Simulation summary

Compound & Symmetry & Case & Method & ΔHf [eV/atom] \\
\hline
Cs7Sn7SbSe12 & R3 & - & rev-vdW-DF2 & -0.73 \\
IrCu₂Ag & No. 129 & - & r2SCAN meta-GGA & 0.05 \\
RhIn₂ & No. 225 & - & r2SCAN meta-GGA & -0.40 \\
BaB2C2 & I4/mcm & - & r²SCAN+rVV10 & -0.32 \\
Ag2Nb2S5 & P-3m1 & - & r²SCAN+rVV10 & -0.77 \\
Al₃CrO₆ & No. 155 & - & r²SCAN+U & -3.13 \\
W₇Si₃ & No. 97 & - & r2SCAN meta-GGA & -0.05 \\
Zn₂GaSbN₄ & No. 82 & - & r²SCAN+rVV10 & -0.22 \\
YCuGa₄ & No. 63 & - & r2SCAN meta-GGA & -0.41 \\
Ta₂O₂N & No. 1 & without spin polarization & r2SCAN meta-GGA & -2.23 \\
Sc₂SbTe₅ & No. 12 & - & r²SCAN+rVV10 & -0.92 \\
Ba₃ScRhBi₄ & No. 19 & - & r2SCAN meta-GGA & -0.81 \\
Ti₄BN₂ & No. 63 & - & r2SCAN meta-GGA & -1.44 \\
NiTi₂NbN₅ & No. 8 & - & r2SCAN meta-GGA & -1.09 \\
TcCo₂Ru & No. 156 & - & r2SCAN meta-GGA & 0.12 \\
EuYBiAuO₆ & No. 2 & - & r2SCAN meta-GGA & -2.15 \\